Computed values

Rh3Al [I4/mmm], mercury dopant on an aluminum site, on 1 of 8 sublattice sites; DFT-PBEsol; density of states within about 0.4 eV of the Fermi level 0.879 states/eV per atom